First-principles data

An added Si atom (bonded to 1 C at 1.98 Å and 3 Si at 2.18 to 2.32 Å; 2.0 Å into the 4H-SiC from the interface) at Si on C's site (charge 0; 2.0 Å into the 4H-SiC from the interface) in a stack of heterostructure of SiO2 on 4H-SiC with (11-20) substrate orientation was studied in HSE06 ΔSCF (remark: atoms' shifts narrowly missed their lab check; one small model of the interface; the frozen core made Si's shifts 12% too large in test molecules), where its Si 2p core-level shift (CLS) referenced to the average binding energy inside the 4H-SiC with the defect absent equals -1.74 eV.
Within r2SCAN ΔSCF on HSE06 geometries, a Si atom (bonded to 3 O at 1.67 to 1.71 Å; 2.2 Å from the defect's centre; 0.9 Å into the amorphous SiO2 from the interface) at an O vacancy with added 2 H (charge -2; 1.1 Å into the amorphous HfO2 from the interface) in a stack of a-HfO2/a-SiO2 stack (remark: atoms' shifts narrowly missed their lab check; one small model of the interface; the frozen core made Si's shifts 12% too large in test molecules) is found to have an E_B − ⟨E_B⟩ for Si 2p (average taken inside the amorphous SiO2 without the defect) of -2.33 eV.
Within PBEsol ΔSCF on HSE06 geometries, a Si atom (bonded to 1 O at 1.66 Å and 3 Si at 2.32 to 2.35 Å; 4.9 Å from the defect's centre; 1.1 Å into the Si from the interface) at interstitial H (charge -1; 0.3 Å into the Si from the interface) in a stack of Si(110)–SiO2 interface (remark: atoms' shifts narrowly missed their lab check; one small model of the interface; the frozen core made Si's shifts 12% too large in test molecules) is found to have a Si 2p BE shift (zero at the mean line inside defect-free Si) of 0.38 eV, a Si 2p binding energy shift due to initial-state effects, relative to the line averaged over the silicon interior before the defect is introduced of 0.00 eV and a screening contribution to the Si 2p binding-energy shift with respect to the average inside the silicon without the defect of 0.38 eV.
The Si_B–C_N center in h-BN (P63/mmc, no. 194) (at the measured lattice, charge 0, atom: Si with 1 C at 1.64 Å and 2 N at 1.64 Å, part of the defect) was studied in r2SCAN ΔSCF (remark: such values missed their lab check; the frozen core may make Si's shifts 10 to 20% too large), where its Si 2p core-level shift with respect to Si_B in the +1 charge state equals -2.36 eV, its Si 2p BE shift due to initial-state effects, relative to the Si-on-B defect at q = +1 equals -2.21 eV and its final-state screening term in ΔE_B(Si 2p) relative to Si_B(q = +1) equals -0.15 eV.
Within r2SCAN ΔSCF on HSE06 geometries, a Si atom (bonded to 3 O at 1.62 to 1.68 Å and 1 N at 1.75 Å; 4.4 Å from the defect's centre; 2.8 Å into the amorphous Si4O5N2 from the other interface) at interstitial H (charge +1; 4.9 Å into the amorphous Si4O5N2 from the interface) in a stack of Si(001)–Si4O5N2 interface (remark: atoms' shifts narrowly missed their lab check; one small model of the interface; the frozen core made Si's shifts 12% too large in test molecules) is found to have a change in the same atom's Si 2p binding energy on introducing the defect of 0.42 eV.
Within HSE06 ΔSCF on r2SCAN geometries, the Si_Hf–Ba_Hf center in baddeleyite-type HfO2 (charge -2, atom: Si with 5 O at 1.65 to 1.89 Å, part of the defect) (remark: such values missed their lab check; the frozen core may make Si's shifts 10 to 20% too large) is found to have a Si 2p core-level shift with respect to Si_Hf in the 0 charge state of -0.46 eV.
The Sc_Si defect in 4H-SiC (P63mc, no. 186) (4H polytype, charge -1, on the Si site with 4 C at 1.88 to 1.89 Å, atom: Si with 4 C at 1.82 to 1.90 Å, 3.1 Å from the defect) was studied in HSE06 ΔSCF on r2SCAN geometries (remark: such values missed their lab check; the frozen core may make Si's shifts 10 to 20% too large), where its ΔE_B(Si 2p) relative to the same site in the perfect lattice equals -0.50 eV and its Si 2p binding energy minus its site-averaged value in the defect-free lattice equals -0.52 eV.
Within HSE06 ΔSCF, a Si atom (bonded to 4 O at 1.59 to 1.77 Å; 2.9 Å from the defect's centre; 1.5 Å into the amorphous SiO2 from the Si/SiO2 interface at the channel's lower face) at an O vacancy (charge +2; 2.3 Å into the amorphous SiO2 from the SiO2/Hf0.5Zr0.5O2 interface nearest the channel's lower face) in a stack of Hf0.5Zr0.5O2 on Si(001) with an interfacial SiO2 layer (remark: atoms' shifts narrowly missed their lab check; one small model of the interface; includes a wider rearrangement of the stack; atoms move off their sites; the frozen core made Si's shifts 12% too large in test molecules) is found to have a change in the same atom's Si 2p binding energy on introducing the defect of 0.63 eV.